With GGA-PBE, we obtain for a (110) slab of MgO (magnesium oxide) in No. 216 (slab thickness = 6.5 Å) an ionisation energy of 5.55 eV. Measurements on MgO (Fm-3m) find an ionisation energy of 6.7 eV (MIES).
Calculations on the (010) surface of Si2N2O in Cmc21 (5.5 Å film) with GGA-PBE yield an EA of 3.45 eV.
Calculations on the (001) surface of TiAu2 in I4/mmm (12.7 Å film) with GGA-PBEsol yield a total magnetic moment per atom of 0.13 μ_B/atom.
Calculations on a ZrHfSi₂(100) slab in No. 31 (slab thickness = 3.8 Å) with PW91 yield a calculated bandgap of 0.00 eV.
Calculations on the (110) surface of zinc-blende InP in F-43m (6.3 Å film) with PET-OMAD-S (machine-learned potential) yield a specific surface energy of 0.73 J/m². As measured, it has a surface energy of 0.86 J/m² (single crystal, (110) face, indentation bend fracture).
With rigid-ion Morse (force field), we obtain for a Zn₂Mg₃O₅(100) slab in No. 12 (slab thickness = 8.7 Å) a specific surface energy of 2.78 J/m².
Calculations on the (001) surface of InGaBi2 in P-4m2 (14.2 Å film) with GGA-PBEsol (remark: doubtful: the k-mesh, or the interpolation on it, may be too coarse) yield an electron work function of 4.21 eV.
With GGA-PBEsol, we obtain for neutral Sb on the In site (Sb_In) (next to 3 P and 1 Sb) in GaIn₃P₃Sb in No. 6 (vs. pure elements, 32 atoms/cell) a formation energy of 1.61 eV.
With GGA-PBEsol, we obtain for TiMo2WFe8 in P3m1 (remark: doubtful: it includes the strain energy of another functional's geometry) an E_form of -0.03 eV/atom.
Calculations on the (10-10) surface of LuF3 in P-3m1 (16.5 Å film) with r²SCAN yield an ionisation energy of 9.55 eV.
With r²SCAN, we obtain for the (001) surface of Si in Ia-3 (13.3 Å film, hydrogen-capped) an ionisation energy of 4.38 eV.
Calculations on NiPdCo in No. 156 with GGA-PBEsol yield an atomic volume of 12.0 Å³ per atom.
With PBEsol+D3(BJ), we obtain for a neutral vacancy on the Ga sublattice (V_Ga) in GaInSSe in No. 187 (calculated in a cell of 32 atoms) a calculated largest eigenvalue gap in the neighborhood of the Fermi level of 0.431 eV and a calculated E_gap (HOMO-LUMO) of 0.000 eV.
Calculations on a L12 FeNi₃(111) slab (slab thickness = 6.0 Å) with GGA-PBEsol yield an electron work function of 5.15 eV.
Calculations on the (11-20) surface of Ga2CS in R3m (7.0 Å film) with HSE06@PBE yield a calculated bandgap of 1.76 eV.
Calculations on W₄Ti in No. 166 with PET-OMat-S (machine-learned potential) yield an E_form of -0.09 eV/atom.